formula  symmetry  functional  result
Ba2TaAs3  Pnma  r²SCAN+rVV10  density 6.06 g/cm³; energy above competing phases 17 meV/atom; cohesive energy 4.75 eV/atom
AgTa4S8  P3m1  r²SCAN  density 6.69 g/cm³; energy above competing phases 98 meV/atom; cohesive energy 5.51 eV/atom; states at Fermi level 0.33 per eV per atom
In3AlSb2As2  Pm  r²SCAN+rVV10  density 5.36 g/cm³; cohesive energy 3.22 eV/atom
YZr5N8  I-4  r²SCAN  density 6.84 g/cm³; energy above competing phases 183 meV/atom; cohesive energy 6.69 eV/atom; states at Fermi level 0.35 per eV per atom
B2TeF6  P31  r²SCAN+rVV10  density 2.89 g/cm³; cohesive energy 4.92 eV/atom
In2W2N3  P-6m2  r²SCAN+rVV10  density 11.25 g/cm³; energy above competing phases 18 meV/atom; cohesive energy 5.64 eV/atom; states at Fermi level 0.16 per eV per atom
MgBeAl2Si2N6  P2_1  r²SCAN  density 3.15 g/cm³; cohesive energy 5.64 eV/atom
LuCuO2  R-3m  optB86b-vdW  density 7.69 g/cm³; energy above competing phases 21 meV/atom